Computed values

Compound & Symmetry & Case & Functional & Calculated energy gap [eV] \\
\hline
LiLuNiSn & F-43m & +2% biaxial strain in the (001) plane & hybrid DFT (HSE06) & 0.42 \\
Co3Al & #225 & - & r2SCAN+SOC & 0.00 \\
GaScIn2N4 & #65 & - & hybrid DFT (HSE06) & 1.99 \\
RhTi3 & Pm-3m & - & LDA (VWN) & 0.00 \\
Zr5Ag & #123 & - & hybrid DFT (HSE06) & 0.00 \\
GePb2Te3 & #164 & at 4 GPa & WC & 0.38 \\
Ba2CuO3 & #71 & -1% uniaxial strain along [001] & hybrid DFT (HSE06) & 0.00 \\
Zr2TiN & #194 & - & MS-PBEl & 0.00 \\